First-principles data

| crystal | space group | method | ΔHf [eV per atom] |
|---|---|---|---|
| Ga2LaMg4 | Cmmm, #65 | r2SCAN | -0.37 |